The band of the antisymmetric N-C stretch of CH3 bonded to N (mixed with the rock of CH3 bonded to N; the lower in wavenumber of 2 such; one mode per cell) at the reacting site after the step SiMe3(NMe2) → SiMe3* + NMe2* on bare Cu(111) (0.9 nm² cell) was studied in PBEsol (remark: such values missed their lab check in r2SCAN+rVV10; the product may have lower forms), where its harmonic wavenumber equals 1012 cm-1.

A pair made of a Si-on-Zr substitution and a C-on-O substitution in monoclinic ZrO2 (charge +3, at a 3-fold site of O, C1 symmetry, local vibrational mode: the highest of 3, mainly a stretch of O-C) was studied in r²SCAN (remark: its lab check passed, but had no case like this), where its harmonic wavenumber equals 1253 cm-1, its harmonic wavenumber (¹³C in place of ¹²C at the defect's C) equals 1222 cm-1, its harmonic wavenumber (³⁰Si in place of ²⁸Si at the defect's Si) equals 1252 cm-1 and its harmonic wavenumber (¹⁸O in place of ¹⁶O at an O 1.33 Å from the defect's C) equals 1231 cm-1.

Within r2SCAN+rVV10, the band of the O-H stretch of weakly hydrogen-bonded OH bonded to Si (one mode per cell) at the reacting site before the step O-SiMe3* + InMe3 → O-InMe2* + SiMe4 (earlier: SiMe3(NMe2) binds at O-H and loses NMe2 as HNMe2) on OH-terminated α-cristobalite SiO2(101) with 4.9 single Si-OH groups per nm² (1.6 nm² cell) (remark: such values missed their lab check in r2SCAN+rVV10) is found to have a harmonic wavenumber of 3760 cm-1 and a harmonic wavenumber with D in place of H of 2739 cm-1.

A gain peak (mostly the symmetric C-H stretch of CH3 bonded to Al) in the infrared difference spectrum (after less before, reacting groups only, field normal to the surface, 20 cm-1 line width) of the step O-H* + AlMe3 → O-AlMe2* + CH4 on InGaZnO4 (amorphous, surface OH: 6.9 nm⁻²) (1.2 nm² cell) was studied in r2SCAN+rVV10 (remark: such values missed their lab check in r2SCAN+rVV10; one small patch, and a learned potential made the glass; the product may have lower forms), where its harmonic wavenumber equals 2985 cm-1.